Computed values

## Ba5Ga (P4/mmm)
linear response in PBEsol results
λ_ep: 1.15